Calculated properties

With rev-vdW-DF2, we obtain for Ti(C2H5)I3 adsorbed on Al-terminated γ-TiAl(110) a shortest bond from adsorbate Ti to surface Al of 2.74 Å, a shortest bond from adsorbate Ti to surface Ti of 2.76 Å, a shortest bond from adsorbate C to surface Al of 2.16 Å, a shortest bond from adsorbate I to surface Al of 2.71 Å, a Ti-C bond length within the adsorbate of 2.40 Å and a Ti-H bond length within the adsorbate of 2.10 Å.
Calculations on the Ti(CH3C(CH2)CH3)I3 adsorbate on the Al-terminated Al3Ti(110) slab with rev-vdW-DF2 (remark: some starts fell apart, so it may be short-lived) yield a shortest bond from adsorbate Ti to surface Al of 2.74 Å, a shortest bond from adsorbate Ti to surface Ti of 2.80 Å, a shortest bond from adsorbate C to surface Al of 2.08 Å, a shortest bond from adsorbate I to surface Al of 2.72 Å, a Ti-C bond length within the adsorbate of 2.45 Å and a longest C-C bond length within the adsorbate of 1.55 Å.
With rev-vdW-DF2, we obtain for TiCl4/Al(111), clean surface (non-dissociative adsorption, θ = 0.91 nm⁻²) a shortest bond from adsorbate Ti to surface Al of 2.65 Å.